DFT results

crystal & system & method & remark & Bader charge of Zn (ground state) [e] & Bader charge of Zn (with the core hole, counting its charge) [e] & range of the initial-state Zn 2p3/2 shifts over the like atoms (highest less lowest) [eV] \\
\hline
hydroxyl-covered wurtzite-type ZnO(0001) bearing 5.6 bridge-bonded OH groups per square nanometer & surface Zn atom (bonded to 4 O; 1.3 Å below the adsorbate-free surface's top heavy atom; one of 3 alike) beside intact adsorbed SiH2I2, areal coverage of 0.92 per square nanometer & r2SCAN on r2SCAN+rVV10 geometries & the slab has an unscreened polarization field; at best metastable, as a reacted form is lower; a bond of the surface opens & 1.29 & 1.85 & 0.14 \\